Simulation summary

DFT (r2SCAN) run on tetragonal Pd5InP (P4/mmm) finished: electrical resistivity of a square nanowire 8 nm wide at 300 K (r2SCAN, with any SOC correction) = 34.5 uOhm cm, Drude momentum relaxation time of electrons at 300 K in r2SCAN, with any spin-orbit coupling correction included = 33.2 fs, ρph(77 K) from Ziman's formula (r2SCAN, with any SOC correction) = 2.14 uOhm cm, r2SCAN plasma energy including any spin-orbit correction = 3.42 eV, temperature coefficient of the phonon-limited resistivity at 300 K = 0.362 % per K, r2SCAN electrical resistivity anisotropy ratio (max/min, including any SOC correction) = 1.60
strained cells' levels (r2SCAN, without spin-orbit coupling) run on tetragonal Ag2ZnSnTe4 (I-4) finished: electron deformation potential = 4.9 eV